We ran HSE06 on ZnCrO3 (C2/c) and found that its calculated smallest direct gap is 1.77 eV.

We ran r²SCAN on La2Pt4GeSi3 (P-4m2) and found that its zz component of the La electric-field-gradient tensor in its principal axis system is 4.31 ×10²¹ V/m², its asymmetry parameter of the electric field gradient at La is 0.20, its magnitude of the La quadrupole coupling constant is 21.5 MHz, its highest La NQR frequency is 4.59 MHz, its zz component of the Ge electric-field-gradient tensor in its principal axis system is -8.13 ×10²¹ V/m² and its asymmetry parameter of the electric field gradient at Ge is 0.00.

When RbTlZn2Cl8 (P-1) is calculated with r²SCAN+rVV10, the zz component of the Zn electric-field-gradient tensor in its principal axis system is 4.54 ×10²¹ V/m², the asymmetry parameter of the electric field gradient at Zn is 0.98, the magnitude of the Zn quadrupole coupling constant is 13.4 MHz and the highest Zn NQR frequency is 3.56 MHz.

When SnW3(PO4)6 (P1) is calculated with r²SCAN+U, the Sn 5s orbital occupancy per atom is 0.6, the centroid of the occupied Sn 5s PDOS (E_VBM = 0) is -10.48 eV, the Sn 5p orbital occupancy per atom is 0.9, the centroid of the occupied Sn 5p PDOS (E_VBM = 0) is -7.74 eV, the W 5d orbital occupancy per atom is 3.3 and the centroid of the occupied W 5d PDOS (E_VBM = 0) is -5.27 eV.